Calculated properties

a-InGaZnO4 cooled at a rate of 3 × 10¹² K/s, In atom (bonded to 5 O; 3.82 Å from the defect) at an O vacancy (charge 0; the missing O was bonded to 1 In, 1 Ga and 2 Zn; nearest metals Ga at 1.5 Å, Zn at 1.5 Å, In at 2.2 Å, Zn at 2.5 Å and Zn at 3.6 Å) by HSE06 on r2SCAN geometries (remark: such values missed their lab check, which had only other elements; a learned potential made the glass) → quadrupole coupling constant C_Q of ¹¹⁵In -115 MHz
amorphous In-Ga oxide (In:Ga = 2:1), In atom (bonded to 6 O; to 7 O without the defect; 2.63 Å from the defect) at an O vacancy holding two H (charge +2; as one H on metal and a hydroxyl; the missing O was bonded to 4 In; nearest metals In at 2.1 Å, In at 2.2 Å, In at 2.3 Å, In at 2.6 Å and In at 3.6 Å) by HSE06 on r2SCAN geometries (remark: such values missed their lab check, which had only other elements; a learned potential made the glass) → quadrupole coupling constant C_Q of ¹¹⁵In -256 MHz
amorphous mixed oxide of indium, gallium and zinc in the atomic proportions 5:1:3, In atom (bonded to 6 O; to 5 O without the defect; 3.84 Å from the defect) at an O vacancy (charge 0; the missing O was bonded to 4 In; nearest metals In at 1.7 Å, In at 1.9 Å, In at 2.1 Å, In at 2.6 Å and Zn at 3.2 Å) by r2SCAN meta-GGA (remark: such values missed their lab check, which had only other elements; a learned potential made the glass; it may ionize in a larger cell) → quadrupole coupling constant C_Q of ¹¹⁵In -159 MHz, asymmetry parameter η of the electric field gradient tensor 0.33
amorphous mixed oxide of indium, gallium and zinc in the atomic proportions 2:1:1, In atom (bonded to 6 O at 2.15 to 2.23 Å), defect-free, quenched sample 1 by HSE06 on r2SCAN geometries (remark: such values missed their lab check, which had only other elements; a learned potential made the glass; the sign means little, as η is near 1) → quadrupole coupling constant C_Q of ¹¹⁵In -65 MHz
am-In2O3, In atom (bonded to 5 O at 2.04 to 2.22 Å) (the lower in coupling of 2 such), defect-free, quenched sample 1 by r2SCAN meta-GGA (remark: such values missed their lab check, which had only other elements; a learned potential made the glass; the sign means little, as η is near 1) → quadrupole coupling constant C_Q of ¹¹⁵In -219 MHz, asymmetry parameter η of the electric field gradient tensor 0.92
amorphous In-Ga-Zn oxide (In:Ga:Zn = 4:2:3), In atom (bonded to 5 O and 1 H; to 5 O without the defect; 1.98 Å from the defect) at an O vacancy holding one H (charge -1; as H on metal; the missing O was bonded to 2 In and 1 Zn; nearest metals In at 1.7 Å, In at 2.1 Å, Zn at 2.1 Å, In at 3.4 Å and In at 3.5 Å) by HSE06 on r2SCAN geometries (remark: such values missed their lab check, which had only other elements; a learned potential made the glass; metals trap two of the electrons, and in HSE06 such forms are almost never as stable as charge +1) → quadrupole coupling constant C_Q of ¹¹⁵In -150 MHz
amorphous In-Zn oxide (In:Zn = 1:1), In atom (bonded to 6 O; 3.46 Å from the defect) at interstitial H (charge +1; as a hydroxyl; nearest metals Zn at 2.3 Å, Zn at 2.5 Å, In at 2.7 Å, Zn at 2.7 Å and In at 2.9 Å) by HSE06 on r2SCAN geometries (remark: such values missed their lab check, which had only other elements; a learned potential made the glass; includes a lasting rearrangement of the glass) → quadrupole coupling constant C_Q of ¹¹⁵In 287 MHz
amorphous mixed oxide of indium, gallium and zinc in the atomic proportions 1:1:2, In atom (bonded to 6 O at 2.07 to 2.22 Å), defect-free, quenched sample 6 by r2SCAN with semicore states (remark: such values missed their lab check, which had only other elements; a learned potential made the glass) → quadrupole coupling constant C_Q of ¹¹⁵In 67 MHz
amorphous In-Ga-Zn oxide (In:Ga:Zn = 3:1:2), In atom (bonded to 5 O; 2.65 Å from the defect) at interstitial H (charge -1; as a hydroxyl; nearest metals In at 2.6 Å, In at 2.7 Å, In at 3.0 Å, In at 3.0 Å and In at 3.1 Å) by r2SCAN meta-GGA (remark: such values missed their lab check, which had only other elements; a learned potential made the glass; the structure isn't a minimum in HSE06; it may ionize in a larger cell; metals trap two of the electrons, and in HSE06 such forms are almost never as stable as charge +1; includes a lasting rearrangement of the glass) → quadrupole coupling constant C_Q of ¹¹⁵In 197 MHz, asymmetry parameter η of the electric field gradient tensor 0.40
amorphous In-Ga-Zn oxide (In:Ga:Zn = 5:1:6), In atom (bonded to 5 O; 3.72 Å from the defect) at an O vacancy holding one H (charge +1; as H on metal; the missing O was bonded to 1 In, 1 Ga and 1 Zn; nearest metals Zn at 1.8 Å, Ga at 2.0 Å, In at 2.7 Å, Zn at 3.3 Å and Zn at 3.4 Å) by HSE06 on r2SCAN geometries (remark: such values missed their lab check, which had only other elements; a learned potential made the glass) → quadrupole coupling constant C_Q of ¹¹⁵In -273 MHz
amorphous mixed oxide of indium, gallium and zinc in the atomic proportions 4:1:1, In atom (bonded to 6 O; 3.93 Å from the defect) at an O vacancy (charge +2; the missing O was bonded to 3 In and 1 Zn; nearest metals In at 2.4 Å, In at 2.4 Å, In at 2.5 Å, Zn at 2.5 Å and Zn at 3.2 Å) by r2SCAN meta-GGA (remark: such values missed their lab check, which had only other elements; a learned potential made the glass) → quadrupole coupling constant C_Q of ¹¹⁵In 182 MHz, asymmetry parameter η of the electric field gradient tensor 0.84
amorphous mixed oxide of indium, gallium and zinc in the atomic proportions 2:2:1, In atom (bonded to 5 O; 3.59 Å from the defect) at interstitial H (charge -1; as H on metal; nearest metals In at 1.8 Å, Ga at 1.9 Å, Zn at 3.3 Å, In at 3.4 Å and In at 3.4 Å) by HSE06 on r2SCAN geometries (remark: such values missed their lab check, which had only other elements; a learned potential made the glass; usually not the lowest form at this charge; includes a lasting rearrangement of the glass) → quadrupole coupling constant C_Q of ¹¹⁵In -178 MHz
amorphous ternary oxide containing indium and zinc in a mole ratio of 2 to 1, In atom (bonded to 5 O; 3.50 Å from the defect) (the higher in coupling of 2 such) at interstitial H (charge -1; as H on metal; nearest metals Zn at 1.6 Å, Zn at 1.7 Å, In at 3.0 Å, Zn at 3.3 Å and In at 3.4 Å) by LAK on r2SCAN geometries (remark: such values missed their lab check, which had only other elements; a learned potential made the glass; usually not the lowest form at this charge) → quadrupole coupling constant C_Q of ¹¹⁵In 277 MHz
amorphous ternary oxide containing indium and zinc in a mole ratio of 1 to 2, In atom (with a share of the trapped electrons; neighbours O at 2.18, 2.20, 2.28 and 2.43 Å; nearest metal Zn at 2.93 Å; 1.95 Å from the defect) at an O vacancy (charge 0; the missing O was bonded to 1 In and 3 Zn; nearest metals In at 1.9 Å, Zn at 2.0 Å, Zn at 2.5 Å, Zn at 2.6 Å and Zn at 3.3 Å) by LAK on r2SCAN geometries (remark: such values missed their lab check, which had only other elements; a learned potential made the glass; the structure isn't a minimum in HSE06; includes a lasting rearrangement of the glass) → quadrupole coupling constant C_Q of ¹¹⁵In -271 MHz, asymmetry parameter η of the electric field gradient tensor 0.74
amorphous In-Ga oxide (In:Ga = 3:1), In atom (bonded to 6 O at 2.04 to 2.30 Å), defect-free, quenched sample 3 by HSE06 on r2SCAN geometries (remark: such values missed their lab check, which had only other elements; a learned potential made the glass) → quadrupole coupling constant C_Q of ¹¹⁵In 212 MHz
amorphous mixed oxide of indium, gallium and zinc in the atomic proportions 2:1:3, In atom (bonded to 5 O and 1 H; to 6 O without the defect; 2.11 Å from the defect) at an O vacancy holding one H (charge -1; as H on metal; the missing O was bonded to 2 In and 1 Zn; nearest metals Zn at 1.8 Å, In at 2.1 Å, In at 2.3 Å, In at 3.3 Å and In at 3.4 Å) by HSE06 on r2SCAN geometries (remark: such values missed their lab check, which had only other elements; a learned potential made the glass; metals trap two of the electrons, and in HSE06 such forms are almost never as stable as charge +1; includes a lasting rearrangement of the glass) → quadrupole coupling constant C_Q of ¹¹⁵In 295 MHz